Simulation summary

## CsCdBiBr6 (P312)
DFT-r2SCAN results
volume: 42.0 Å³/atom

## OsKRbO2F4 (Cm)
DFT-r2SCAN results
remark: doubtful: two programs disagree under PBEsol
volume: 15.6 Å³/atom

## Mg8Pt2Bi3 (Cmmm)
PET-OMat-S (machine-learned potential) results
volume: 24.4 Å³/atom

## TaNbN2 (P-6m2)
MACE-MPA-0 (machine-learned potential) results
volume: 10.9 Å³/atom

## In5Rh2 (C2/m)
DFT-r2SCAN results
volume: 20.3 Å³/atom

## Te4As3PS2 (Cm)
r2SCAN+D3(BJ) results
volume: 25.5 Å³/atom

## dialuminum trisulfide (R-3c)
OFR2 results
volume: 17.1 Å³/atom

## Mg3Y3PtSi2 (P-62m)
DFT-r2SCAN results
volume: 21.4 Å³/atom